Simulation summary

amorphous In-Ga-Zn oxide (In:Ga:Zn = 1:4:1), O atom (bonded to 1 In, 2 Ga and 1 Zn; 2.37 Å from the defect) at interstitial H (charge -1; as a hydroxyl; nearest metals Ga at 2.3 Å, Ga at 2.5 Å, Ga at 2.5 Å, Ga at 2.6 Å and Ga at 2.7 Å) by HSE06 on r²SCAN geometries (remark: such values missed their lab check; a learned potential made the glass; it may ionize in a larger cell; metals trap two of the electrons, and in HSE06 such forms are almost never as stable as charge +1) → ¹⁷O quadrupole coupling C_Q (eQV_zz/h) 3.42 MHz
a-In–Ga–Zn–O with cation ratio In:Ga:Zn = 10:1:1, O atom (bonded to 3 In and 1 Ga at 1.90 to 2.41 Å), undefected host, quenched structure no. 6 by LAK on r²SCAN geometries (remark: such values missed their lab check; a learned potential made the glass; the sign means little, as η is near 1) → ¹⁷O quadrupole coupling C_Q (eQV_zz/h) -2.25 MHz
amorphous In-Ga-Zn oxide (In:Ga:Zn = 5:1:3), O atom (bonded to 2 In and 1 Ga at 1.83 to 2.18 Å), defect-free, quenched sample 5 by r²SCAN with semicore states (remark: such values missed their lab check; a learned potential made the glass) → ¹⁷O quadrupole coupling C_Q (eQV_zz/h) 5.37 MHz
amorphous In-Ga-Zn oxide (In:Ga:Zn = 3:1:1), O atom (bonded to 1 In, 1 Ga and 1 Zn; 2.87 Å from the defect) at an O vacancy holding one H (charge +1; as H on metal; the missing O was bonded to 3 In; nearest metals In at 2.0 Å, In at 2.1 Å, In at 2.3 Å, Zn at 2.8 Å and Ga at 3.3 Å) by LAK on r²SCAN geometries (remark: such values missed their lab check; a learned potential made the glass; includes a lasting rearrangement of the glass; the sign means little, as η is near 1) → ¹⁷O quadrupole coupling C_Q (eQV_zz/h) -4.59 MHz
a-In–Ga–Zn–O with cation ratio In:Ga:Zn = 1:2:1, O atom (bonded to 3 Ga; 2.05 Å from the defect) at an O vacancy (charge 0; the missing O was bonded to 1 In and 3 Ga; nearest metals Ga at 1.4 Å, In at 2.0 Å, Ga at 2.3 Å, Ga at 2.6 Å and Ga at 3.5 Å) by LAK on r²SCAN geometries (remark: such values missed their lab check; a learned potential made the glass) → ¹⁷O quadrupole coupling C_Q (eQV_zz/h) 5.43 MHz
amorphous In-Ga-O with In:Ga = 1:5, O atom (bonded to 2 In and 1 Ga; 3.59 Å from the defect) at an O vacancy holding one H (charge -1; as H on metal; the missing O was bonded to 1 In and 2 Ga; nearest metals In at 1.8 Å, Ga at 2.0 Å, Ga at 2.2 Å, Ga at 3.3 Å and Ga at 3.5 Å) by HSE06 on r²SCAN geometries (remark: such values missed their lab check; a learned potential made the glass; metals trap two of the electrons, and in HSE06 such forms are almost never as stable as charge +1) → ¹⁷O quadrupole coupling C_Q (eQV_zz/h) 5.82 MHz
amorphous In-Ga oxide (In:Ga = 2:1), O atom (bonded to 2 In and 1 Ga; to 3 In and 1 Ga without the defect; 3.43 Å from the defect) at interstitial H (charge +1; as a hydroxyl; nearest metals In at 2.3 Å, In at 2.5 Å, In at 2.8 Å, In at 2.8 Å and In at 2.8 Å) by HSE06 on r²SCAN geometries (remark: such values missed their lab check; a learned potential made the glass) → ¹⁷O quadrupole coupling C_Q (eQV_zz/h) 5.05 MHz
a-In–Ga–Zn–O with cation ratio In:Ga:Zn = 4:1:1, O atom (bonded to 2 In, 1 Ga and 1 Zn; to 2 In and 1 Ga without the defect; 1.76 Å from the defect) at an O vacancy holding one H (charge -1; as H on metal; the missing O was bonded to 2 In, 1 Ga and 1 Zn; nearest metals Zn at 2.0 Å, In at 2.2 Å, In at 2.3 Å, Ga at 2.5 Å and Ga at 3.3 Å) by DFT-r2SCAN (remark: such values missed their lab check; a learned potential made the glass; it may ionize in a larger cell; metals trap two of the electrons, and in HSE06 such forms are almost never as stable as charge +1) → ¹⁷O quadrupole coupling C_Q (eQV_zz/h) -2.42 MHz, EFG asymmetry parameter η 0.47